Computed values

* LiCu$_{3}$ (Pm$\bar{3}$m): hybrid DFT (HSE06) average DOS within approximately ±0.2 eV of the Fermi level 0.275 states/eV per atom, ⟨v$_{F}$⟩ 10.60 10⁵ m/s
* IrRu$_{5}$ (Cmmm), at 3 GPa: DFT (r2SCAN) average DOS within approximately ±0.2 eV of the Fermi level 0.952 states/eV per atom
* LiInGe (F$\bar{4}$3m), on the lattice of LiInSn: DFT (PBEsol) average DOS within approximately ±0.2 eV of the Fermi level 0.099 states/eV per atom, G$_{VRH}$ 24.09 GPa, E$_{VRH}$ 51.17 GPa, elastic constant C$_{11}$ 51.06 GPa, elastic constant C$_{12}$ 3.69 GPa, elastic constant C$_{44}$ 24.36 GPa
* rock-salt GaTe, +1% uniaxial strain along [110], other dimensions held: DFT (PBEsol) average DOS within approximately ±0.2 eV of the Fermi level 0.392 states/eV per atom, ⟨v$_{F}$⟩ 11.62 10⁵ m/s, elastic strain energy 0.467 meV atom⁻¹, uniaxial stress (+ tensile, − compressive) 0.806 GPa
* MgLaAgGa$_{2}$ (I$\bar{4}$m2), on the lattice of MgLaAgSi2: DFT (r2SCAN) average DOS within approximately ±0.2 eV of the Fermi level 0.402 states/eV per atom
* Mg$_{5}$Zr$_{3}$ (I4/mmm), -3% biaxial strain in the (001) plane: MS-PBEl average DOS within approximately ±0.2 eV of the Fermi level 0.928 states/eV per atom, elastic strain energy 7.583 meV atom⁻¹, average in-plane normal stress (+ tensile, − compressive) -2.070 GPa
* Nb$_{3}$Si$_{2}$ (P4/mbm): SG4 average DOS within approximately ±0.2 eV of the Fermi level 0.695 states/eV per atom, G$_{VRH}$ 122.5 GPa, E$_{VRH}$ 307.2 GPa, elastic constant C$_{11}$ 371.2 GPa, elastic constant C$_{12}$ 138.8 GPa, elastic constant C$_{13}$ 137.2 GPa
* Ru$_{2}$CoNiAl$_{4}$ (P4mm): hybrid DFT (HSE06) average DOS within approximately ±0.2 eV of the Fermi level 0.268 states/eV per atom